DFT results

reaction of H<sub>3</sub>O⁺(aq) with the Sc<sub>2</sub>O<sub>3</sub> model cluster Sc(OH)<sub>2</sub>(H<sub>2</sub>O)-OSc(OH)<sub>2</sub>(H<sub>2</sub>O) that hydrolyzes the Sc–O bond, 3 additional explicit water molecules, 1 M etchant, hydrolysis by LC-ωPBE-D3(BJ)/SMD//B3LYP-D4 (remark: this method missed its lab check; the metal has fewer neighbors than in many solids, so may react far more easily than its film; the metal may hold too few waters; ωB97M-V's barriers on metals are below measured ones; forms with a further bridge, which can be much lower, were left out) → Gibbs free energy of activation ΔG‡ at 25 °C for the greatest climb from the reactants or any previously reached minimum 45.4 kJ/mol, log10 of the Eyring rate constant per bond (s⁻¹) at 25 °C and 1 M etchant 4.8
amorphous In-Ga-Zn-O (In:Ga:Zn = 2:3:1), In atom (bonded to 5 O at 2.08 to 2.31 Å), pristine, quenched model 8 by r2SCAN with semicore states (remark: such values missed their lab check, which had only other elements; a learned potential made the glass) → ¹¹⁵In quadrupole coupling C_Q (eQV_zz/h) -206 MHz
the gas-phase reaction Ru(C2H5)Cp(CO)2 + SiF(OH)(OSiH3)2 → Ru(OSiF(OSiH3)2)Cp(CO)2 + C2H6, second reactant: a molecular model of a silanol beside a fluoride; surface modeled: silica by r2SCAN-D4//ωB97X-D3(BJ) (remark: not checked against measurements) → ΔH<sub>r</sub>(T = 298 K) -28.1 kJ/mol
α-cristobalite SiO2(101) with 4.9 single silanols per nm², band of the bend of OH bonded to Si (mixed with the Si-O stretch of OH bonded to Si; motion of the slab's own bonds; 3 modes per cell) at the reacting site before the step O-HfBr3* + H2O → O-HfBr2(OH)* + HBr (earlier: HfBr4 binds at O-H and loses Br as HBr), 1.6 nm² cell by GGA-PBEsol (remark: such values missed their lab check in r2SCAN+rVV10; less sure, as it couples to atoms that were held) → intensity-weighted average harmonic wavenumber 860 cm⁻¹
amorphous In-Ga oxide (In:Ga = 1:2), O atom (of a hydroxyl; neighbours Ga at 1.85 Å (which has 4 O), In at 2.35 Å (6 O), In at 2.49 Å (6 O); H at 1.013 Å; 1.01 Å from the defect) at interstitial H (charge +1; as a hydroxyl; nearest metals Ga at 2.4 Å, In at 2.8 Å, Ga at 2.8 Å, In at 3.0 Å and Ga at 3.1 Å) by r²SCAN (remark: not checked against measurements; a learned potential made the glass; without the cell's charged background, about 0.2 eV higher per unit of positive charge; with the core hole its sign may differ) → initial-state oxygen 1s core-electron binding energy minus its mean value in the film without defects 0.85 eV, initial-state chemical shift of the O 1s XPS binding energy from the same atom's defect-free value 1.36 eV
amorphous indium-gallium oxide (2:1 In:Ga), O atom (bonded to 2 In and 2 Ga; 3.38 Å from the defect) at an O vacancy holding one H (charge -1; as H on metal; the missing O was bonded to 4 In; nearest metals In at 2.0 Å, In at 2.2 Å, In at 2.4 Å, In at 2.6 Å and Ga at 3.4 Å) by HSE06 on r2SCAN geometries (remark: such values missed their lab check; a learned potential made the glass; it may ionize in a larger cell; metals trap two of the electrons, and in HSE06 such forms are almost never as stable as charge +1; includes a lasting rearrangement of the glass; the sign means little, as η is near 1) → ¹⁷O quadrupolar coupling constant C_Q -3.10 MHz
free-standing HfO<sub>2</sub> slab (parent phase: monoclinic P21/c, orientation: (-111), cation layers: 6), with 2 H2O taken up on each face, doped with 1 Si for Hf per 44 Å² cell, dopants in the outermost cation layer by r2SCAN+rVV10 (remark: this method missed its lab check; includes a lasting rearrangement of the host) → energy change on moving Si from the middle of the film to this site (negative if favorable) -1.315 eV per Si
the reaction Rh(CH2CHCH2)3* → Rh(CH2CHCH2)2(CH2CHCH)* + H* on Rh(100) by harmonic transition-state theory on RPBE//rev-vdW-DF2 (remark: it probably has a faster way to split) → log10 of the reactive sticking coefficient at 300 °C 0.0
O-substituted BAs (F-43m, 1.56% O occupancy on the As site, 5.7×10²⁰ cm⁻³), periodically arranged neutral dopants, cell fixed to the undoped r2SCAN one, site point group mm2, spin-orbit interaction omitted by TASK on r2SCAN geometries (remark: not checked against measurements; another form is close in energy, and other methods may prefer it) → oxygen character of the conduction band edge 0.9 %, CBM spin splitting (minority − majority) -0.176 eV
Ru (P6<sub>3</sub>/mmc), free-standing (11-20) slab, 0.68 nm thick,, 5 atomic planes, ordered array of 5 H adatoms per nm² on the upper surface by r²SCAN (remark: magnetic here, unlike the bulk, perhaps spuriously; functionals differ widely on its moments) → DOS at E<sub>F</sub> per conductor atom 1.24 states/(eV atom)
amorphous In-Ga-Zn-O (In:Ga:Zn = 5:1:6), O atom (bonded to 4 In; 3.09 Å from the defect) at an O vacancy holding one H (charge +1; as H on metal; the missing O was bonded to 3 In; nearest metals In at 2.1 Å, In at 2.3 Å, In at 2.5 Å, Zn at 3.4 Å and In at 3.5 Å) by r²SCAN (remark: such values missed their lab check; a learned potential made the glass) → ¹⁷O quadrupolar coupling constant C_Q 3.04 MHz, EFG asymmetry parameter η 0.71
Ge(100)-(2×1), with one F on each dimer atom, etch step (*Ge)2(*GeF)GeF + NH3(g) → (*Ge)2(*GeF)Ge(NH2) + HF(g) (NH3 replacing F), 1.28 nm² cell by r2SCAN+rVV10 → final-state length of the newly formed Ge–N bond 1.82 Å
InF3(01-12), ligand transfer F* + HBr → Br* + HF, which hands Br to a top In atom (originally bonded to 6 F), 1.17 nm² cell by RPBE//r2SCAN+rVV10 (remark: not checked against measurements) → ΔE<sub>ads</sub> before reaction (negative if bound) 0.12 eV, energy change of reaction, separated reactants to products after desorption -0.37 eV, reaction energy before product desorption, relative to the separated reactants -0.67 eV, E<sub>des</sub>(product) 0.30 eV
m-HfO<sub>2</sub>, S–Ca complex (S<sub>O</sub>–Ca<sub>Hf</sub>), charge +4, at a 3-fold site of O, C1 symmetry, local vibrational mode: the 2nd highest of 3 by HSE06 at r2SCAN's lattice (remark: its lab check passed, but had no case like this; the structure may be metastable in r2SCAN) → harmonic wavenumber 936 cm⁻¹
rutile SnO<sub>2</sub> (P4<sub>2</sub>/mnm), Al–Al complex (Al<sub>Sn</sub>–Al<sub>Sn</sub>), charge -1, spin 1/2, about Cs symmetry, nucleus: Sn with 6 O at 2.05 to 2.10 Å, 4.69 Å from the atom with the most spin, mean of 2 alike by PBEsol on HSE06 geometries → site spin magnetisation (Voronoi-cell integration) 0.000 electrons
ScAl<sub>3</sub> (Pm-3m), L12 structure, P = 8 GPa held constant, [100] uniaxial tension, other stresses relaxed, stress and strain zeroed at the hydrostatic state by r²SCAN → lateral strain normal to both the tensile axis and [010] at 15% elongation -2.5 %